Computed values

HSE predicts that an As-vacancy defect close to the HfO₂-on-InAs(001) interface (InAs termination: In) (8.1 Å into the InAs from interface 1, the upper cation-terminated (001) face of InAs against HfO2, at a site bonded to 4 In) (remark: one site in one model; this method missed its lab check) has a (+3/+1) charge transition level above the VBM of InAs of 0.07 eV, a distance below the InAs CBM of the Fermi level at which charge states +3 and +1 have equal formation energy of 0.17 eV, an E_t − E_v (+3/+1), a-HfO₂ of 2.63 eV and an E_CBM(a-HfO₂) − ε(+3/+1) of 2.92 eV.
RPBE on rescaled r2SCAN geometries predicts that an unsupported nanowire of diameter 0.94 nm with its axis along [100], made of Cu₃Al in Pmmn, no. 59 (with the a axis shorter than b, 24 atoms per repeat, as Al6Cu18) (remark: this method missed its lab check on elements' work functions) has a work function Φ of 4.28 eV.
ωB97M-V/SMD//B3LYP-D4 predicts that the attack of H₃PO₄(aq) that breaks the Si–N bond of Si(NH₂)₂(OH)-NHSiH₃ (a cluster representing silicon nitride) (4 further explicit waters, etchant at 1 mol/L, associative path) (remark: this method missed its lab check) has a free energy ΔG of the fourth reaction intermediate referenced to infinitely separated reactants (adduct, 25 °C) of -43.2 kJ/mol, a Gibbs energy at 25 °C of transition state 5 (2 hydrogen transfers) with respect to the infinitely separated reactants of -25.5 kJ/mol, a Gibbs energy change from the separated reactants to the fifth intermediate (adduct) at 25 °C of -77.0 kJ/mol, a Gibbs energy ΔG of transition state 6 (silicon–nitrogen bond cleavage) at 25 °C referenced to the reactants at infinite separation of -51.9 kJ/mol and a Gibbs energy ΔG of the post-reactive complex relative to the reactants at infinite separation (25 °C) of -98.0 kJ/mol.
PBE0-D3(BJ)//ωB97X-D3(BJ) gives the gas-phase ligand exchange WOF4 + In(CH3)3 → WO(CH3)F3 + In(CH3)2F (remark: not checked against measurements) an enthalpy of the singlet transition state for step 1 of 2 relative to the separated reactants at 298 K of -26.1 kJ/mol.
HSE predicts that hydrogen at an interstitial site in hexagonal BN (net spin 1 μB at charge 0 and 0 μB at charge -1) (remark: one charge is never the lowest (negative U); such energies were too low in their lab check) has a vertical emission energy for recombination of a conduction band electron with the defect in charge state 0 of 1.95 eV, a vertical electron photoionization energy of the defect in charge state -1 of 3.89 eV, a vertical emission energy for radiative capture of a hole by the defect in charge state -1 of 1.65 eV and a vertical valence-band-to-defect transition energy, initial charge 0 of 3.60 eV.
PBEsol ΔSCF on HSE06 geometries gives an N atom (bonded to 1 Al at 1.89 Å and 3 Ga at 1.95 to 1.96 Å; 3.3 Å from the defect's centre; 4.1 Å into the Al0.25Ga0.75N from the interface at the N face (000-1) of GaN) at an N vacancy (charge 0; spin moment 1 μB; 4.1 Å into the Al0.25Ga0.75N from the interface at the N face (000-1) of GaN) in a stack of pseudomorphic Al0.25Ga0.75N on GaN(0001) (remark: atoms' shifts narrowly missed their lab check; one small model of the interface; the alloy is an ordered stand-in) a N 1s ΔBE, initial-state part (with defect minus without, same atom) of 0.00 eV and a final-state (screening) contribution to the N 1s binding energy shift relative to the same atom in the defect-free structure of -0.17 eV.
r2SCAN on HSE06 geometries gives a pair made of a lanthanum dopant on an aluminum site and a carbon dopant on an aluminum site in sapphire (Al₂O₃) (charge +2, spin 1/2, about C1 symmetry, nucleus: C with 3 O at 1.28 to 1.30 Å, part of the defect, 2.64 Å from the atom with the most spin) (remark: in a test radical the isotropic part was over 25% off the all-electron value) an isotropic ¹³C hyperfine coupling constant of 0.01 MHz and a dipolar ¹³C hyperfine coupling constant T (A∥ = a_iso + 2T) of 0.61 MHz.
PBE0-D3(BJ) on r2SCAN+rVV10 geometries gives the reaction Hf-N + HCl → Hf-Cl + H-N of one molecule with one Hf-N bond in Hf₂Si₂O₅N₂ glass (at one 2.06 Å bond picked for a low product, with the attacked Hf bonded to 5 O and 1 N, and the leaving N to 1 Si and 2 Hf at angles of 100° and 120° to the bond) (remark: a learned potential made the glass; the molecule falls apart with no barrier; the attacked bond doesn't fully break) a computed zone-centre energy gap of the cell at the product geometry of 5.48 eV.
ωB97M-V/SMD//B3LYP-D4 predicts that the aqueous cleavage of the Si-O bond of Si(NH2)(OH)2-OSiH3 (a cluster model of silicon oxynitride) by HF with HCl (3 further explicit waters, etchant at 1 mol/L, its parts already together, associative path) (remark: this method missed its lab check; probably overstates the barrier, as another protonated group would leave first) has an effective activation Gibbs energy at 25 °C (maximum rise above the lowest preceding minimum, reactants included) of 35.9 kJ/mol and a log10 of the Eyring rate constant per bond (s⁻¹) at 25 °C and 1 M preassociated etchant of 6.5.
HSE gives an N dangling bond (backed by two Si) near the interface of nitrided SiO2 on Si0.75Ge0.25(110) strained to Si (0.3 Å into the amorphous SiO2 from interface 2, total charge 0, reaction: N-H + H′2 → N-H′ + HH′) (remark: one path at one site in one model; this method missed its lab check) a ΔE_IS relative to a lone neutral passivated DB and H₂ gas of 0.37 eV, a ΔE_TS relative to a lone neutral passivated DB and H₂ gas of 3.55 eV and a ΔE of the final state (reference: passivated site alone at q = 0 and free H₂) of 0.37 eV.
HSE06 on r2SCAN+rVV10 geometries gives non-polar orthorhombic (Pbcn) HfO2 with Y on 6.25% of the cation sites and compensating vacancies on 1.56% of the O sites, with the dopants filling adjacent cation planes in turn, normal to the polar phase's c axis (stress-free, Hf30Y2O63 cell) (remark: not checked against measurements) a HOMO offset relative to the polar orthorhombic Pca2_1 phase, with levels aligned at the anions of -0.36 eV and a conduction-band-minimum shift from the polar Pca21 phase's value, anion-aligned of 0.07 eV.
HSE06 on r2SCAN geometries gives a Zn atom (neighbours O at 1.92, 1.97, 2.00 and 2.21 Å; nearest metal Zn at 2.91 Å; 2.33 Å from the defect) at interstitial H (charge +1; as a hydroxyl; nearest metals Zn at 2.3 Å, Zn at 2.4 Å, Ga at 2.8 Å, Zn at 3.1 Å and Ga at 3.2 Å) in amorphous In-Ga-Zn oxide (In:Ga:Zn = 1:1:2) (remark: such values missed their lab check; a learned potential made the glass) a ⁶⁷Zn NMR quadrupolar coupling parameter C_Q of 28.4 MHz and an EFG asymmetry parameter η of 0.52.